## Cu (111) contact on SnSe (010) (Cmcm)
r2SCAN+rVV10 with HSE06 band edges results
remark: this method failed a lab check: a barrier's change between two metals on one substrate
Ec − EF at the interface: 0.237 eV
EF − Ev at the interface: 0.253 eV

## WC (101̄0) contact on Cs₂ZrCl₆ (100)
r2SCAN+rVV10 with HSE06 band edges results
remark: this method failed a lab check: a barrier's change between two metals on one substrate
Ec − EF at the interface: 3.35 eV
EF − Ev at the interface: 1.57 eV